First-principles data

Within DFT (r2SCAN), HfMoSi2C4 (P3m1, no. 156) (remark: doubtful: the average over energy may be far from the value at the Fermi level itself, and can even change the other way) is found to have a density of electronic states g(E) within roughly 0.2 eV on either side of the Fermi level of 0.346 states/eV per atom.